{"formula": "Ir(CH2CHCH2)(CH2CCH2) adsorbate on IrSi(011) with Si termination, indexed with axes b < a < c", "xc": "rev-vdW-DF2", "net atoms-in-molecules (AIM) charge of the adsorbate [e]": -1.34, "change in work function due to adsorption of one adsorbate per 1.57 nm² [eV]": -0.50, "highest-frequency harmonic mode of the adsorbate [cm⁻¹]": 3112}
{"formula": "uncharged aqueous species [Co(CH2N5)(OH)(H2O)3]", "case": "trigonal bipyramidal, quartet, ligand bound by 1 ring N; ligand, in any protonation state: 5-aminotetrazolate", "xc": "B3LYP-D4/C-PCM with 12 explicit outer waters", "⟨r(Co–N_ring)⟩ [Å]": 2.061, "mean Co–O(hydroxido) bond length [Å]": 1.969, "mean bond length ⟨Co–O_w⟩ [Å]": 2.168, "number of H-bonds donated by the solute to the outer waters": 6, "number of H-bonds accepted from outer-shell waters": 6}
{"formula": "HfO2/SiO2 gate stack on Si0.75Ge0.25(001) biaxially strained to Si", "case": "Si dangling bond (backed by one Ge, one O and one Si) (charge +1; 0.9 Å into the Si0.75Ge0.25 from the Si0.75Ge0.25/SiO2 interface at the channel's upper face; nearest its centre are Si at 0.0 Å, O at 1.6 Å and Si at 2.3 Å) in a stack", "xc": "PBEsol on HSE06 geometries", "remark": "atoms' shifts narrowly missed their lab check; one small model of the interface; the alloy is an ordered stand-in", "defect-induced Si 2p core-level binding-energy shift without final-state effects, for an individual atom 0.0 Å from the defect centre [eV]": 1.40, "defect-induced O 1s core-level binding-energy shift without final-state effects, for an individual atom 1.6 Å from the defect centre [eV]": 0.80, "defect-induced Si 2p core-level binding-energy shift without final-state effects, for an individual atom 2.3 Å from the defect centre [eV]": 0.62, "defect-induced Ge 2p core-level binding-energy shift without final-state effects, for an individual atom 2.3 Å from the defect centre [eV]": 0.66, "defect-induced Si 2p core-level binding-energy shift without final-state effects, for an individual atom 3.1 Å from the defect centre [eV]": 0.35, "defect-induced O 1s core-level binding-energy shift without final-state effects, for an individual atom 3.3 Å from the defect centre [eV]": 0.29}
{"formula": "gaseous GeFI3", "case": "name: fluorotriiodogermane", "xc": "ωB97X-D3(BJ)", "q_Hirshfeld(Ge) [e]": 0.32, "q_Hirshfeld(F) [e]": -0.23, "partial charge per I atom (Hirshfeld) [e]": -0.03}